Within DFT-HSE06, a Pt-for-Ru substitution in ZnCoRuTa (space group F4̄3m) (1 in 8) is found to have a density of states within about 0.4 eV of the Fermi level of 0.283 states/eV per atom. V₂Nb₃N₅ (space group P6̄m2) was studied in optB88-vdW, where its density of states within about 0.4 eV of the Fermi level equals 0.214 states/eV per atom.